In0.49Sn0.35Si0.16Ox glass; r²SCAN (remark: a learned potential made the glass); static dielectric constant: 12.6
amorphous Ge16S44Se29Te11; r²SCAN (remark: a learned potential made the glass); static dielectric constant: 7.85
amorphous Ga32In24Sn24Zn20 oxide; r²SCAN (remark: a learned potential made the glass); static dielectric constant: 14.6
As0.42Te0.37Ge0.21 glass; r²SCAN (remark: a learned potential made the glass); static dielectric constant: 18.8
aluminum zirconium hafnium silicon oxynitride glass (Al0.59Zr0.26Hf0.1Si0.05O0.749N0.638); r²SCAN (remark: a learned potential made the glass); static dielectric constant: 14.7
Hf0.4Zr0.4Ba0.2Ox glass; r²SCAN (remark: a learned potential made the glass); static dielectric constant: 18.9
silicon magnesium oxynitride glass (Si0.76Mg0.24O0.917N0.562); r²SCAN (remark: a learned potential made the glass); static dielectric constant: 7.55
Ta0.74Zr0.26Ox glass; r²SCAN (remark: a learned potential made the glass); static dielectric constant: 21.0
TiZrHfOx glass (Ti:Zr:Hf = 43:29:28); r²SCAN (remark: a learned potential made the glass); static dielectric constant: 23.2
Al0.57Ti0.37Ta0.06Ox glass; r²SCAN (remark: a learned potential made the glass); static dielectric constant: 15.5
aluminum silicon yttrium oxynitride glass (Al0.8Si0.12Y0.08O0.796N0.509); r²SCAN (remark: a learned potential made the glass); static dielectric constant: 9.87
Si0.67B0.16Mg0.12Ge0.05Ox glass; r²SCAN (remark: a learned potential made the glass); static dielectric constant: 4.62
Zn0.64In0.17W0.14Sn0.05Ox glass; r²SCAN (remark: a learned potential made the glass); static dielectric constant: 13.6
Si0.68B0.26P0.06Ox glass; r²SCAN (remark: a learned potential made the glass); static dielectric constant: 3.83
yttrium aluminum oxynitride glass (Y0.79Al0.21O1.348N0.101); r²SCAN (remark: a learned potential made the glass); static dielectric constant: 18.1
Al0.76Si0.24Ox glass; r²SCAN (remark: a learned potential made the glass); static dielectric constant: 8.12
amorphous Al54Si21Zr14Mg11 oxide; r²SCAN (remark: a learned potential made the glass); static dielectric constant: 9.16
TiTeOx glass (Ti:Te = 39:61); r²SCAN (remark: a learned potential made the glass); static dielectric constant: 24.3
Si0.55Mg0.32Al0.13Ox glass; r²SCAN (remark: a learned potential made the glass); static dielectric constant: 6.29
amorphous B67Si33 oxynitride with 50% N; r²SCAN (remark: a learned potential made the glass); static dielectric constant: 4.85
Hf0.57Ti0.23W0.2Ox glass; r²SCAN (remark: a learned potential made the glass); static dielectric constant: 18.0
amorphous Al61Ca17B14Si8 oxide; r²SCAN (remark: a learned potential made the glass); static dielectric constant: 8.18
hafnium tellurium oxide glass (Hf/(Hf+Te) = 0.13); r²SCAN (remark: a learned potential made the glass); static dielectric constant: 21.1
Hf0.67Sr0.22Ti0.11Ox glass; r²SCAN (remark: a learned potential made the glass); static dielectric constant: 18.3